First-principles data

## Ce2SbO2 in I4/mmm
r²SCAN results
formation energy: -2.93 eV/atom

## Ti2Cr in Cmcm
r²SCAN results
formation energy: 0.08 eV/atom

## orthorhombic Ta-Zn-Ga compound TaZnGa in #38
r²SCAN results
formation energy: -0.23 eV/atom

## monoclinic mercury iron bromide HgFe2Br8 in #12
r2SCAN+U+rVV10 results
formation energy: -0.57 eV/atom

## Ba2Ni2Ge in R-3m
r2SCAN+rVV10 results
formation energy: -0.30 eV/atom

## rhombohedral Bi2NiGeO6 in #146
r2SCAN+U results
formation energy: -1.49 eV/atom

## tetragonal Y-Mg-Ag compound YMg8Ag4 in #139
r²SCAN results
formation energy: -0.17 eV/atom

## rhombohedral Rb8HBr3Cl4 in #166
r2SCAN+rVV10 results
formation energy: -1.90 eV/atom

## monoclinic Ba-Au-Zn compound Ba3Au4Zn7 in #12
r²SCAN results
formation energy: -0.43 eV/atom

## monoclinic C4H6O3 in #14
r2SCAN+rVV10 results
formation energy: -0.53 eV/atom

## tetragonal La-Cu-Al compound LaCuAl6 in #123
r²SCAN results
formation energy: -0.32 eV/atom

## monoclinic potassium lithium copper bromide KLiCuBr3 in #12
r2SCAN+rVV10 results
formation energy: -1.26 eV/atom

## tetragonal Sc-Hf-Ag compound Sc4HfAg in #123
r²SCAN results
formation energy: -0.02 eV/atom

## monoclinic lanthanum yttrium indium oxide La2YInO6 in #14
r²SCAN results
formation energy: -3.27 eV/atom

## EuThAs2 in R-3m
r2SCAN+rVV10 results
formation energy: -1.66 eV/atom

## triclinic C12H32Se2Si4 in #2
r2SCAN+rVV10 results
formation energy: -0.16 eV/atom

## orthorhombic lanthanum copper germanide La2Cu3Ge in #69
r²SCAN results
formation energy: -0.42 eV/atom

## cubic Pa6BCl15 in #229
r2SCAN+rVV10 results
formation energy: -1.96 eV/atom

## rhombohedral indium telluride In3Te in #166
r2SCAN+rVV10 results
formation energy: -0.17 eV/atom

## triclinic C38H36 in #2
r2SCAN+rVV10 results
formation energy: 0.01 eV/atom

## orthorhombic rubidium neptunium tantalum oxide RbNpTaO6 in #74
r2SCAN+U results
formation energy: -2.94 eV/atom

## orthorhombic Hf-Zr-In compound Hf4Zr3In in #71
r²SCAN results
formation energy: -0.10 eV/atom

## tetragonal Hf-Nb-Fe compound Hf3NbFe4 in #123
r²SCAN results
formation energy: -0.09 eV/atom

## tetragonal lithium yttrium platinum germanide LiYPtGe2 in #119
r²SCAN results
formation energy: -0.89 eV/atom

## H3TeSBr3 in P1
r2SCAN+rVV10 results
formation energy: -0.23 eV/atom

## monoclinic NaLi2Ni(CO3)(PO4) in #4
r2SCAN+U results
formation energy: -2.15 eV/atom

## monoclinic K2CeBr4Cl2 in #12
r2SCAN+rVV10 results
formation energy: -2.03 eV/atom

## cubic rubidium iron neptunium oxide Rb2FeNpO6 in #225
r2SCAN+U results
formation energy: -2.28 eV/atom

## monoclinic Pb3Ge5Br16 in #8
r2SCAN+rVV10 results
formation energy: -0.71 eV/atom

## tetragonal yttrium nickel aluminum germanide Y2Ni4AlGe3 in #115
r²SCAN results
formation energy: -0.73 eV/atom

## orthorhombic magnesium cadmium palladium oxide MgCdPdO4 in #74
r²SCAN results
formation energy: -1.46 eV/atom

## Eu3GaO6 in Cmc21
r²SCAN results
formation energy: -2.91 eV/atom